First-principles data

hexagonal La2O3 [P-3m1], interstitial H next to interstitial O, charge +1, on the O site with 6 La at 2.73 Å
functional: DFT (r2SCAN)
remark: such values missed their lab check, which had only other elements
initial-state chemical shift of the lanthanum 3d binding energy for one atom 2.0 Å from the centre of the defect, referenced to the perfect lattice: -0.05 eV
initial-state chemical shift of the lanthanum 3d binding energy for one atom 2.3 Å from the centre of the defect, referenced to the perfect lattice: 0.15 eV
initial-state chemical shift of the lanthanum 3d binding energy for one atom 3.0 Å from the centre of the defect, referenced to the perfect lattice: 0.15 eV
initial-state chemical shift of the lanthanum 3d binding energy for one atom 3.2 Å from the centre of the defect, referenced to the perfect lattice: 0.02 eV
initial-state chemical shift of the lanthanum 3d binding energy for one atom 4.1 Å from the centre of the defect, referenced to the perfect lattice: 0.23 eV
initial-state chemical shift of the lanthanum 3d binding energy for one atom 4.3 Å from the centre of the defect, referenced to the perfect lattice: 0.16 eV